Crystal & Symmetry & Theory & Result & observed \\
\hline
double perovskite LiSr$_{2}$ReO$_{6}$ & I4/m, #87 & DFT (r2SCAN) & ratio of bulk modulus to shear modulus 2.44; longitudinal wave velocity 4.91 km s⁻¹; shear sound velocity 2.52 km s⁻¹; average sound velocity 2.83 km s⁻¹; Debye characteristic temperature 366 K; minimum lattice contribution to the thermal conductivity 1.0 W m-1 K-1 & - \\
Ti5In & P-62m & DFT (r2SCAN) & mean atoms-in-molecules (AIM) basin volume for Ti 16.4 Å^3; mean atoms-in-molecules (AIM) basin volume for In 25.5 Å^3 & - \\
La$_{2}$MgZnTe$_{5}$ & Cmc2$_{1}$, #36 & r²SCAN+rVV10 & magnitude of C$_{Q}$(Zn) 11.0 MHz; highest zero-field quadrupole resonance frequency of the Zn nuclei 3.28 MHz & - \\
Y$_{2}$HfSi$_{2}$ & P4/mbm, #127 & DFT (r2SCAN) & ε″ (interband, 3 eV) 12; ε″ (interband, 5 eV) 9.9 & - \\
K$_{2}$LiOCl & P4/mmm, #123 & DFT (r2SCAN) & valence-band hole effective mass within the ab plane 1.8 mₑ; effective mass of holes in the c direction 3.7 mₑ & - \\
Ti$_{2}$Cu$_{3}$ & P4/nmm, #129 & DFT (r2SCAN) & mean atoms-in-molecules (AIM) basin volume for Ti 11.4 Å^3; mean atoms-in-molecules (AIM) basin volume for Cu 14.8 Å^3 & - \\
Y$_{6}$MnGa$_{2}$ & P-62m, #189 & DFT (r2SCAN) & net magnetization 0.0 Bohr magnetons per atom & - \\
La$_{2}$Ir$_{4}$SnSi$_{3}$ & P-4m2, #115 & DFT (r2SCAN) & enthalpy of formation -1.0 eV per atom & - \\
SmV2O6(IO3) & Pbcm & r²SCAN shifted to the HSE06 gap & refractive index in the long-wavelength limit 2.10; ε$_{inf}$ 4.42; optical constant n at 589 nm 2.17; optical birefringence (λ → ∞) 0.080; birefringence (λ = 589 nm) 0.082; ν$_{d}$ 22 & - \\
Zn2KRb2F7 & I4/mmm, tetragonal & DFT (r2SCAN) & Rb-site V$_{zz}$ -0.199 ×10²¹ V/m²; asymmetry parameter η of the Rb EFG tensor 0.00; magnitude of C$_{Q}$(Rb) 0.643 MHz; highest zero-field quadrupole resonance frequency of the Rb nuclei 0.322 MHz; K-site V$_{zz}$ 0.129 ×10²¹ V/m²; asymmetry parameter η of the K EFG tensor 0.00 & - \\
Rb$_{2}$TeSe$_{4}$ & C2/m, #12 & r²SCAN+rVV10 & elastic stiffness C46 -5.4 GPa & - \\
C$_{2}$H$_{14}$B$_{2}$N$_{2}$ & P2$_{1}$/c, #14 & r²SCAN+rVV10 & ratio of bulk modulus to shear modulus 2.07; longitudinal wave velocity 4.28 km s⁻¹; shear sound velocity 2.32 km s⁻¹; average sound velocity 2.59 km s⁻¹; Debye characteristic temperature 387 K; minimum lattice contribution to the thermal conductivity 1.3 W m-1 K-1 & - \\
Ti$_{3}$TeS$_{5}$ & P3m1, #156 & r²SCAN+rVV10 & G 26.4 GPa; E-modulus 64.9 GPa; Poisson's ratio ν 0.23; mass per unit volume 3.87 g cm⁻³; K 33.0 GPa; Ranganathan–Ostoja-Starzewski anisotropy index 3.2 & - \\
tetragonal β-bismuth oxide & - & r²SCAN shifted to the HSE06 gap & refractive index perpendicular to the c axis at 589 nm 2.46; real part of the refractive index for E ∥ c at 589 nm 2.49 & Bi2O3 (P21/c): refractive index = 2.45 (at 589 nm); Bi2O3 (cubic): refractive index = 2.42 (at 589 nm) \\
SrCaPdSi3 & Fmmm & DFT (r2SCAN) & NN Si–Si separation 2.33 angstrom; Pd–Si nearest-neighbor distance 2.40 angstrom; Ca–Si nearest-neighbor distance 3.24 angstrom; Sr–Pd nearest-neighbor distance 3.27 angstrom & - \\
B4C & Cm & r²SCAN shifted to the HSE06 gap & refractive index at 49° from [001] at a wavelength of 589 nm 2.63; n (E ∥ b, λ = 589 nm) 2.66; n (λ = 589 nm, E at 20° to a) 2.69 & B4C (R-3m): refractive index = 3.19 (at 18500 nm) \\